Calculated properties

K₂MoO₄ (Fd3̄m) was studied in an optimally tuned hybrid with spin-orbit coupling, where its calculated band gap equals 7.65 eV. FrFeF₃ (C222₁) was studied in r²SCAN+U, where its calculated band gap equals 3.32 eV. Within r²SCAN, LaNI (C2/m) is found to have a calculated band gap of 0.87 eV. Within DD-r²SCANH with spin-orbit coupling, RbF·H2O (Pnma) is found to have a calculated band gap of 11.05 eV.